Simulation summary

| compound | symmetry | system | functional | result |
|---|---|---|---|---|
| YZrGa | #139 | - | r2SCAN | principal EFG component V_zz at the Y site -2.05 ×10²¹ V/m²; yttrium electric field gradient (EFG) asymmetry parameter 0.00; principal EFG component V_zz at the Zr site 9.50 ×10²¹ V/m²; zirconium electric field gradient (EFG) asymmetry parameter 0.67; absolute value of eQV_zz/h at the zirconium nucleus 40.4 MHz; highest NQR transition frequency for Zr 11.3 MHz |
| YZnSi | #187 | - | r2SCAN | unscreened Drude plasma energy 4.46 eV; lowest principal unscreened plasma frequency 4.01 eV; lowest volume plasmon energy E_p 14.91 eV; threshold photon energy ħω_ib for interband absorption 0.86 eV; fraction of incident sunlight absorbed by an opaque specimen 53 %; VLT (10 nm film) 29 % |
| Dy2Te5O13 | P-1 | - | r2SCAN+rVV10 | bulk modulus 48 GPa |
| BaSr2CaSe4 | #10 | - | r2SCAN+rVV10 | dE_g/dP -45.8 meV/GPa; calculated band-gap deformation potential dE_g/d ln V 2.12 eV; calculated rate of change of the minimum vertical gap with the natural logarithm of volume 2.12 eV; modulus of hydrostatic compression 46.3 GPa |
| Ta3Rh4In | Pmma | - | r2SCAN | In 5p PDOS per atom integrated over occupied states 2.4; occupied In 5p band center relative to the Fermi level -3.80 eV |
| Fe3Au2 | #139 | - | r2SCAN | net spin moment μ_S from a spin-orbit calculation 9.08 μB per formula unit |
| Cs2CuMoS4 | #70 | - | r2SCAN+rVV10 | Curie–Weiss temperature -29 K |
| Sr2Cu2Zn3 | #12 | - | r2SCAN | bulk modulus 52 GPa |
| CuScSnSe3 | #63 | 119Sn Mössbauer spectrum | r2SCAN | δ(Sn) relative to CaSnO3 or SnO2 3.94 mm/s; electric quadrupole splitting at the tin nucleus 0.30 mm/s; principal EFG component V_zz at the Sn site -3.56 ×10²¹ V/m²; tin electric field gradient (EFG) asymmetry parameter 0.35 |
| SrLa3 | #123 | - | r2SCAN | d_NN(La–La) 3.67 Å; d_NN(Sr–Sr) 3.82 Å |
| HfCu7Al5 | #44 | - | r2SCAN | ε″ (interband, 0.5 eV) 97; ε″ (interband, 0.75 eV) 57; ε″ (interband, 1 eV) 35; ε″ (interband, 1.25 eV) 31; ε″ (interband, 1.5 eV) 25; ε″ (interband, 2 eV) 21 |
| MgPd2CuH | #123 | - | r2SCAN | volume 11.9 Å3/atom |